Formula	Symmetry	System	Theory	Remark	Quadrupole coupling eQVzz/h of ⁹¹Zr [MHz]	Field-gradient asymmetry η	Net spin on the atom (in its Voronoi cell) [electrons]	Net s spin on the atom (in its PAW sphere) [electrons]	Net p spin on the atom (in its PAW sphere) [electrons]	Net d spin on the atom (in its PAW sphere) [electrons]
monoclinic ZrO2	P21/c	Al on Zr's site next to N on O's site, charge +1, spin 1/2, on the O site with 3 Zr at a mean 2.09 Å, about C1 symmetry, nucleus: Zr with 6 O at 2.03 to 2.30 Å and 1 N at 2.24 Å, 2.24 Å from the atom with the most spin	HSE06 hybrid DFT	this charge is never the stable one	-50.7	0.34	-0.012	-0.002	-0.001	-0.009